Calculated properties

free-standing ZrO2 slab (parent phase: polar orthorhombic Pca21, orientation: (111), cation layers: 5), polar axis c, 1×2 cell, with 1 × (F⁻ added on the positive face and O replaced by F on the negative face) per 92 Å² cell; r2SCAN+rVV10 (remark: the same calculation in HSE06 missed its lab check; the k-mesh can miss a band edge); ionisation energy I from bulk Ev at the surface with positive bound charge 7.16 eV; bulk-referenced ionization potential of the negatively polarized surface 7.68 eV
a free-standing (-101) film of 8 cation layers cut from monoclinic (P21/c) Hf0.5Zr0.5O2, Hf and Zr in alternate planes, with 1 × (O replaced by 2 F) on each face per 35 Å² cell; one-shot HSE06 on r2SCAN+rVV10 orbitals and geometries (remark: not checked against measurements; the k-mesh can miss a band edge); ionisation energy (mean of both faces) 9.41 eV; electron affinity averaged over both surfaces 3.79 eV; theoretical Eg (counting any surface states) 5.62 eV